Calculated properties

r2SCAN predicts that an osmium atom occupying a zirconium lattice site in monoclinic zirconium(IV) oxide (N↑ − N↓ equivalent to 1 μB at q = -3 and 0 μB at q = -4, higher-lying local minimum at q = -4) (remark: one charge is never the lowest (negative U); it has rearranged away from the named sites; one charge would lose its carrier to a band; such energies were too low in their lab check) has a vertical excitation energy from the defect level to the CBM, initial charge state -4 of 0.64 eV. PBEsol predicts that interstitial platinum (Pt_i) diffusion in wurtzite aluminium nitride (#186) (path: the lowest for long-range travel within one plane, charge 0) (remark: not checked against measurements) has a migration energy ΔEm of 1.26 eV, a migration volume (positive if pressure raises the barrier) of 2.9 Å^3, a biaxial strain sensitivity of the activation energy for migration, (001) plane, tension positive of 4 meV/%, a minimum strain derivative of the migration barrier over orientations, uniaxial stress along [100] (tensile strain positive) of -6 meV/% and a highest change in migration barrier per unit tensile strain over all orientations, uniaxial stress along [100] of 5 meV/%. r2SCAN predicts that iridium at an interstitial site in alpha-aluminum(III) oxide (#167) (N↑ − N↓ equivalent to 0 μB at q = -1 and 1 μB at q = -2) (remark: the same atoms are lower as another defect) has a configuration coordinate displacement ΔQ for the -1/-2 transition of 8.78 amu^½ Å and a largest shift in atomic position between the relaxed -1 and -2 charge states of 1.22 Å. PBEsol + Boltzmann transport with a constant mean free path gives BaTaSe3 (P63/mmc) (r2SCAN structure) (remark: not checked against measurements; without dispersion, so weakly bound layers or chains may lie too far apart) an orbital contribution to the transverse MR ratio (3-axis avg., B·λ = 100 T·nm) of 0.61 %, an orbital contribution to the transverse MR ratio (3-axis avg., B·λ = 1000 T·nm) of 28 %, a longitudinal orbital MR ratio [ρ(B) − ρ(0)]/ρ(0) at Bℓ = 100 T nm, three-axis mean of 0.14 % and a longitudinal orbital MR ratio [ρ(B) − ρ(0)]/ρ(0) at Bℓ = 1000 T nm, three-axis mean of 6.1 %. r2SCAN predicts that Mo (molybdenum) (#229) (under [110] uniaxial tensile stress) has an elastic strain energy per atom under a tensile strain of 1% of 1.4 meV/atom, an elastic strain energy per atom under a tensile strain of 2.5% of 8.8 meV/atom, an elastic strain energy per atom under a tensile strain of 5% of 34.7 meV/atom, an elastic strain energy per atom under a tensile strain of 7.5% of 75.5 meV/atom, an elastic strain energy per atom under a tensile strain of 10% of 129.0 meV/atom and an elastic strain energy per atom under a tensile strain of 12.5% of 191.9 meV/atom. HSE06 predicts that interstitial cobalt (Co_i) diffusion in 4H-carborundum (path: the lowest for long-range travel within one plane, charge 0) (remark: the supercell may bias an open shell's anisotropy; not checked against measurements) has a biaxial strain sensitivity of the activation energy for migration, (001) plane, tension positive of -59 meV/%, a minimum strain derivative of the migration barrier over orientations, uniaxial stress along [100] (tensile strain positive) of -92 meV/% and a highest change in migration barrier per unit tensile strain over all orientations, uniaxial stress along [100] of 15 meV/%. ωB97M-V//r2SCAN+rVV10 with a CCSD(T) cluster correction predicts that the etch step (*O)2SiF2 + HF(g) + NH3(g) → (*O)SiF3 + *OH + NH3(g) (HF breaking the Si-O back bond, with NH3 as the proton's relay; once the site has reacted with 1 HF) on OH-covered amorphous SiO2 (4.1 nm⁻²) (initial bond lengths at one Si site: Si–F 1.57 and 1.58 Å, Si–O 1.59 and 1.61 Å, cell area 1.45 nm²) (remark: not checked against measurements; one patch of a glass that a learned potential made; one site of one small amorphous model; the surface is metastable, as it has a lower form) has a joint adsorption energy of both molecules prior to reaction, with negative values for bound states of -1.56 eV, a ΔEr from isolated reactants to desorbed products of -0.57 eV, an energy of the adsorbed products relative to the separated reactants, before desorption of -1.10 eV and an E_des of the gaseous product of 0.53 eV. scalar-relativistic Hartree-Fock gives an isolated neutral Cr–Zr atom pair (lowest state found, E(AB) − E(A) − E(B)) (remark: not checked against measurements) an interatomic potential at 2 Å of 2.711 eV. harmonic transition-state theory on optB88-vdW//rev-vdW-DF2 gives SiClI* dissociation to SiCl* + I* over the Ru/Si-terminated CsCl-type RuSi(110) slab (remark: the same calculation in rev-vdW-DF2 missed its lab check on barriers) a log10(kf/s⁻¹) at 200 °C of 11.5, a log10(kf/s⁻¹) at 300 °C of 11.7, a log10(kf/s⁻¹) at 400 °C of 11.8 and a log10(k_rev/s⁻¹) at 300 °C, per site at unit coverages of 8.8. r2SCAN gives Al8Cu4Y (#139) a cell parameter a of 8.742 Å and a cell parameter along the c axis of 5.095 Å. When it is measured, a = 8.748, c = 5.146 Å (Mn12Th type). r2SCAN+rVV10 with PBEsol's Born charges and ε∞ predicts that a rutile (110) TiO2/SnO2 SL (1 and 1 cation planes in turn, stress-free, space group Pm, the ideal rutile cell's axes a ≤ b, single domain at 0 K and fixed strain) (remark: this method missed its lab check; the cell is polar, so this may be a frozen ferroelectric's response; undoped rutile TiO2 comes out much too soft) has a dielectric constant κ normal to the layers, averaged over the field range ±1 MV/cm of 22.9, an out-of-plane ΔP at E = 1 MV/cm of 1.94 μC/cm2 and an energy storage density at 1 MV/cm perpendicular to the layers of 0.97 J/cm³. r2SCAN + transition-state theory with r2SCAN vibrations predicts that an aluminum vacancy in YAl3 (#194) (remark: this method missed its lab check on diffusion in compounds) has a log₁₀(Dd / cm² s⁻¹) of the defect itself at 300 °C, perpendicular to the c axis of -19.1. scalar-relativistic r2SCAN predicts that an isolated pair of neutral Cl and Ge atoms (lowest electronic state found, spin-unrestricted) has a total spin squared ⟨S²⟩ at an interatomic distance of 0.2 Å of 0.75, a total spin squared ⟨S²⟩ at an interatomic distance of 0.25 Å of 0.75, a total spin squared ⟨S²⟩ at an interatomic distance of 0.3 Å of 0.75, a total spin squared ⟨S²⟩ at an interatomic distance of 0.35 Å of 0.75, a total spin squared ⟨S²⟩ at an interatomic distance of 0.4 Å of 0.77 and a total spin squared ⟨S²⟩ at an interatomic distance of 0.45 Å of 0.76. ωB97M-V//ωB97X-D3(BJ) gives removal of one neutral bromine atom from gaseous YBr3⁻ to leave YBr2⁻ (remark: not checked against measurements) a fragmentation energy at 0 K of 4.53 eV. scalar-relativistic MP2 gives an isolated neutral F–Ta atom pair (lowest electronic state found, unrestricted calculation) (remark: unlike r2SCAN's) a Nα − Nβ at R = 0.9 Å of 2, a Nα − Nβ at R = 1 Å of 2, a Nα − Nβ at R = 1.1 Å of 2, a Nα − Nβ at R = 1.2 Å of 2, a Nα − Nβ at R = 1.3 Å of 2 and a Nα − Nβ at R = 1.4 Å of 2. DD-RSH-CAM predicts that a magnesium atom occupying an indium lattice site in zinc-blende indium monoarsenide (remark: this method missed its lab check) has a q_max (stable charge states) of 0.00 e and a lower limit of the stable charge states of -1 e. optB86b-vdW on r2SCAN geometries gives vacancy-assisted sodium migration in TiAl3 (titanium trialuminide) (#139) (substituting for Al, as a complex with a vacant Al site) (remark: not checked against measurements; an upper bound; activation energies built on it missed their lab check) an Em in the (001) plane of 0.95 eV, an upper bound on the migration barrier for three-dimensional diffusion of 1.41 eV and a peak energy of the highest impurity–vacancy exchange step, measured from the most strongly bound impurity–vacancy pair of 0.20 eV. B2GP-PLYP-D3(BJ)//ωB97X-D3(BJ) gives the gas-phase ion-pair formation e⁻ + Bi(NH2)3 → Bi(NH2)2⁺ + NH2⁻ + e⁻ (remark: not checked against measurements) a thermochemical threshold at 0 K of 8.33 eV. r2SCAN + harmonic transition-state theory predicts that O-vacancy defect near the interface of an amorphous HfO2 film on amorphous SiO2 (2.7 Å into the amorphous HfO2 from interface 1, total charge +2, reaction: H in the O vacancy + H on a nearby anion → the vacancy + H2) (remark: one path at one site in one model; only H's modes are counted; no tunnelling; not checked against measurements) has a kH/kD for the forward reaction at 125 °C of 3.3, a kH/kD for the forward reaction at 400 °C of 2.1, a H/D KIE for the reverse step at 125 °C of 2.8 and a H/D KIE for the reverse step at 400 °C of 2.2. HSE06 on r2SCAN geometries gives In2O3 (Ia-3) doped with zirconium to 9.5×10²⁰ cm⁻³ (3.12% of the indium sites) (charge-neutral periodic doping, site bonded to 6 oxygen atoms, cell fixed to the undoped r2SCAN lattice, dopant site symmetry 2, no spin-orbit interaction) (remark: this method missed its lab check; another form is close in energy, and other methods may prefer it) a Burstein–Moss shift of the undoped host at the same electron concentration in the rigid-band approximation of 1.213 eV, an optical mass for the same number of electrons added to the frozen bands of the undoped host of 0.375 m₀ and an unscreened plasma energy Ep for an equal density of conduction electrons in the frozen band structure of the undoped crystal of 1.87 eV. rev-vdW-DF2//r2SCAN+rVV10 predicts that the etch step (*N)2SiF2 + HF(g) + NH3(g) → (*N)SiF3 + *NH + NH3(g) (HF breaking the Si-N back bond, with NH3 as the proton's relay; once the site has reacted with 1 HF) on amorphous Si3N4 with 4.3 F and 4.3 NH per nm² (at the Si that starts bonded to F at 1.58, F at 1.58, N at 1.72 and N at 1.74 Å, whose 1.72 Å bond breaks, 1.16 nm² cell) (remark: not checked against measurements; one patch of a glass that a learned potential made; one site of one small amorphous model; the surface is metastable, as it has a lower form) has a net energy change from separated reactants to separated products at the best site located of -1.36 eV. r2SCAN predicts that B3-type AlN with La at 25% cation-site occupancy (zero pressure, one Al36La12N48 SQS) (remark: not checked against measurements) has an energy above the wurtzite phase of 152.5 meV per formula unit. r2SCAN predicts that an As dangling bond (backed by two Ga and one Al) near the interface of Al2O3 on As-terminated GaAs(001) (1.0 Å into the GaAs from interface 2, the lower As-terminated (001) face of GaAs against Al2O3, total charge +1, reaction: among the atoms of As-H + H in a bond of the channel, a step that breaks As-Al and As-H and forms As-H and Ga-As) (remark: one path at one site in one model; a more direct path may be much lower; not checked against measurements) has an activation barrier in the forward direction of 0.63 eV and a reverse activation energy of 1.62 eV. r2SCAN predicts that an O atom (bonded to 4 In; 3.38 Å from the defect) at interstitial H (charge -1; as a hydroxyl; nearest metals Zn at 2.5 Å, Zn at 2.6 Å, In at 2.7 Å, In at 2.9 Å and Zn at 2.9 Å) in amorphous In-Ga-Zn oxide (In:Ga:Zn = 2:1:3) (remark: such values missed their lab check; a learned potential made the glass; it may ionize in a larger cell; metals trap two of the electrons, and in HSE06 such forms are almost never as stable as charge +1; the sign means little, as η is near 1) has a ¹⁷O QCC (C_Q) of 1.00 MHz and an asymmetry ηQ of the quadrupole coupling tensor of 0.91. r2SCAN gives an In atom (bonded to 6 O; 3.98 Å from the defect) at interstitial H (charge -1; as a hydroxyl; nearest metals Ga at 2.4 Å, In at 2.4 Å, Ga at 2.4 Å, In at 2.7 Å and Ga at 2.7 Å) in amorphous indium gallium oxide with an atomic In:Ga ratio of 2:1 (remark: not checked against measurements; a learned potential made the glass; the structure isn't a minimum in HSE06; metals trap two of the electrons, and in HSE06 such forms are almost never as stable as charge +1; without the cell's charged background, about 0.2 eV higher per unit of positive charge; with the core hole its sign may differ) an initial-state chemical shift of the In 1s binding energy from its mean in the defect-free film of -0.06 eV and an initial-state In 1s core-level shift (CLS) from the same atom's binding energy in the pristine structure of -0.03 eV. r2SCAN on r2SCAN+rVV10 geometries predicts that a C atom (in C3H6O2; bonded to 2 H and 2 C) of reacted EtCOOH (inserted into a surface Si-Si bond) on Cl-terminated Si(100)-(2×1) (one Cl per dimer atom) (coverage = 0.85/nm2) (remark: other products may be lower) has a Bader atomic charge q(C) in the electronic ground state of 0.06 e, a Q_Bader of C (final state, incl. core-hole charge) of -1.11 e and an adsorbate Bader electron gain in the core-hole state (overstates charge transfer) of 0.22. r2SCAN gives a beryllium atom occupying a hafnium lattice site in t-hafnium(IV) oxide (remark: this charge state isn't settled) a nearest-neighbor Be-O distance (charge state +2) of 1.70 Å, a Be off-site displacement, q = +2 of 0.88 Å, a nearest-neighbor Be-O distance (charge state +1) of 1.67 Å, a Be off-site displacement, q = +1 of 0.66 Å, a nearest-neighbor Be-O distance (charge state -2) of 1.63 Å and a Be off-site displacement, q = -2 of 0.95 Å. PBEsol on HSE06 geometries gives a Ge dangling bond (backed by two Si and one Ge) (charge +1; 1.7 Å into the Si0.5Ge0.5 from the interface; nearest its centre are Ge at 0.0 Å, Si at 2.4 Å and Ge at 2.4 Å) in a stack of SiO2 on unstrained Si0.5Ge0.5(001) (remark: atoms' shifts narrowly missed their lab check; one small model of the interface; the alloy is an ordered stand-in) an initial-state Ge 2p BE with the defect minus that without it, for one atom 0.0 Å from the defect center of 1.19 eV, a change in Si 2p binding energy on introducing the defect (initial-state model, single atom, lower in value of 2 kinds of site 2.4 Å from the defect centre) of 0.48 eV, a change in Si 2p binding energy on introducing the defect (initial-state model, single atom, higher in value of 2 kinds of site 2.4 Å from the defect centre) of 0.58 eV, an initial-state Ge 2p BE with the defect minus that without it, for one atom 2.4 Å from the defect center of 0.55 eV, an initial-state O 1s BE with the defect minus that without it, for one atom 3.1 Å from the defect center of 0.48 eV and an initial-state Ge 2p BE with the defect minus that without it, for one atom 3.1 Å from the defect center of 0.45 eV. r2SCAN with spin–orbit coupling + Boltzmann transport with a constant mean free path predicts that Re7B3 (#186) (r2SCAN-relaxed structure) (remark: not checked against measurements) has an orbital contribution to the transverse MR ratio (3-axis avg., B·λ = 100 T·nm) of 2.3 %, an orbital contribution to the transverse MR ratio (3-axis avg., B·λ = 1000 T·nm) of 48 %, a longitudinal orbital MR ratio [ρ(B) − ρ(0)]/ρ(0) at Bℓ = 100 T nm, three-axis mean of 0.79 % and a longitudinal orbital MR ratio [ρ(B) − ρ(0)]/ρ(0) at Bℓ = 1000 T nm, three-axis mean of 14 %. r2SCAN with HSE06 band edges gives Fe on Ga's site in zinc-blende GaAs (F-43m) (in the growth that favours it most, with chemical potentials relative to the elements of -0.04 eV for Fe and -0.73 eV for Ga) (remark: the defect may not keep this charge in a larger cell; not checked against measurements) a defect formation energy at the valence band maximum (q = +1) of 1.42 eV. scalar-relativistic MP2 predicts that an isolated neutral H–La atom pair (collision treated classically, repulsive wall only, lowest state found, as a function of relative translational energy) (remark: not checked against measurements; less sure, as one determinant describes the pair poorly) has a σm at 3000 eV of 0.0738 Å². RPBE//PBE0-D3(BJ) predicts that the gas-phase reaction Mo(CH2CHCH2)4 → Mo(CH2CHCH2)3 + CH2CHCH2 (remark: not checked against measurements) has a heat of reaction, ΔH, at 298 K of 110.7 kJ/mol.